DFT results

According to r2SCAN meta-GGA, a (100) slab of tetragonal Ag8Y (#139) (8.8 Å thin film) has an average nearest-neighbour interatomic distance of 2.857 Å, a geometric slab thickness excluding atomic radii of 7.315 Å and a smallest interatomic separation of 2.825 Å.
According to DFT (PBEsol), a (100) slab of monoclinic AlAu8 (#12) (13.2 Å thin film) has a surface energy σ of 1.2 J m⁻².
At the r2SCAN meta-GGA level, the (110) surface of CaMgCu (P21/c) (8.3 Å film) shows an average DOS within approximately ±0.2 eV of the Fermi level of 0.559 states/eV per atom.
At the DFT (PBEsol) level, cubic Nb3Ti (#225) shows a calculated E_g of 0.0 eV.
At the N12 level, a (110) slab of Ag3Cu (~8 Å thick ({100} of the parent cubic lattice), outermost Ag replaced by Cd) shows a calculated E_g of 0.0 eV.
At the DFT (PBEsol) level, a (101) slab of tetragonal CaPRu (#129) (10.4 Å thin film) shows an average DOS within approximately ±0.2 eV of the Fermi level of 0.700 states/eV per atom.
According to AM05, the (100) surface of Ba4Sr4Ca5 (I4/m) (14.8 Å film) has an E_vac − E_F of 0.6 eV.
At the rVV10 level, a neutral vacant Mo site (site 1 of 2) in monoclinic Mo2S8TaW (#6) (24-atom supercell, referenced to the pure elements) shows a formation energy of 5.6 eV.
At the r2SCAN meta-GGA level, a neutral Au vacancy in PtAuBi6 (C2/m) (32-atom cell) shows an average DOS within approximately ±0.4 eV of the Fermi level of 0.471 states/eV per atom.
According to r2SCAN+D3(BJ)-ATM, Lu substituting for Sc in La2ScAlO6 (P21/c) (1 in 4) has a substitutional energy of 0.7 eV.
According to HSE06 hybrid DFT, tetragonal AlIr3V2 (#123) has an average DOS within approximately ±0.4 eV of the Fermi level of 0.561 states/eV per atom.
According to WC, the (10-10) surface of Ti3Co2Cu3 (P-62m) (11.2 Å film) has a calculated E_g of 0.0 eV.
According to DFT (PBEsol), Sb-site Bi in triclinic Hf3Sb (#1) (substitution level 1/8) has a substitutional energy of 1.1 eV.
According to MACE-MPA-0 (machine-learned potential), Ti-site Bi (site 1 of 2) in trigonal Hf2S10Ti2Zr (#156) (substitution level 1/6) (remark: doubtful: it includes the strain energy of another functional's geometry) has a substitutional energy of 3.7 eV.
According to HSE06 hybrid DFT, a (001) slab of triclinic PS4Sr (#2) (14.9 Å thin film) has an average nearest-neighbour interatomic distance of 2.190 Å, a geometric slab thickness excluding atomic radii of 14.17 Å and a smallest interatomic separation of 1.994 Å.
According to r2SCAN+D3(BJ)-ATM, tetragonal BeCu2SiTe4 (#121) (remark: doubtful) has an average ε_∞ of 10.68 and a long-wavelength index of refraction (isotropic average) of 3.268.